Simulation summary

## Sr4Hf4O11 (space group Amm2)
MACE-MPA-0 (machine-learned potential) results
ΔH<sub>f</sub>: -3.4 eV per atom

## C<sub>20</sub>H<sub>12</sub>N<sub>4</sub>S<sub>4</sub> (space group C2/c, monoclinic)
LDA results
remark: doubtful: it includes the strain energy of another functional's geometry
ΔH<sub>f</sub>: 0.0 eV per atom

## SnGeSe2 (space group C2)
GGA-PBEsol results
remark: doubtful: it includes the strain energy of another functional's geometry
ΔH<sub>f</sub>: -0.4 eV per atom

## LiAc<sub>2</sub>OsSe<sub>6</sub> (space group Fm-3m, cubic)
LDA results
ΔH<sub>f</sub>: -1.0 eV per atom

## MgRh2CoC (space group P4/mmm)
MS-B86bl results
ΔH<sub>f</sub>: -0.2 eV per atom

## NaLiZnS<sub>2</sub> (space group P3m1, trigonal)
r²SCAN results
ΔH<sub>f</sub>: -1.3 eV per atom

## dichromium nitride (Cr<sub>2</sub>N) (space group I4<sub>1</sub>/amd, tetragonal)
RPA@r2SCAN results
ΔH<sub>f</sub>: -0.3 eV per atom
expt.: Cr2N (hexagonal, P-31m): formation enthalpy -25.2 kcal/mol

## Ta<sub>4</sub>C<sub>3</sub>P (space group R-3m, rhombohedral)
TM results
ΔH<sub>f</sub>: -0.7 eV per atom